We ran r2SCAN meta-GGA on Ti3Os2 (space group P4/mmm) and found that its net magnetization is 0.04 μ_B/atom. When Rb2Cu2ThSe4 (space group C2/m) is calculated with r2SCAN meta-GGA, the net magnetization is 0.00 μ_B/atom. When M'-LuTaO4 (space group P2/c) is calculated with r2SCANh, the net magnetization is 0.00 μ_B/atom. When Be15CrO16 (space group Cm) is calculated with r2SCAN meta-GGA (remark: the magnetic order is undecided), the net magnetization is 0.12 μ_B/atom. We ran r2SCAN meta-GGA on L12 Fe3Ga and found that its net magnetization is 1.82 μ_B/atom. When ScZr3 (space group Pm-3m) is calculated with r2SCAN+rVV10, the net magnetization is 0.00 μ_B/atom. We ran r2SCAN meta-GGA on Y2Ir2Ga (space group Immm) and found that its net magnetization is 0.00 μ_B/atom. When NiSi3 (space group P2_1/m) is calculated with r2SCAN meta-GGA, the net magnetization is 0.00 μ_B/atom. When Ca2NiWO6 (space group P21/c) is calculated with r2SCAN+U, the net magnetization is 0.00 μ_B/atom. When ordered MgTe0.2S0.8 (space group I4/mmm) is calculated with r2SCAN meta-GGA, the net magnetization is 0.00 μ_B/atom. When MgNi2Pt9 (space group P4/mmm) is calculated with r2SCAN meta-GGA, the net magnetization is 0.00 μ_B/atom. We ran r2SCAN meta-GGA on Gd3GaO6 (space group Cmc2_1) (remark: the magnetic order is undecided) and found that its net magnetization is 0.00 μ_B/atom.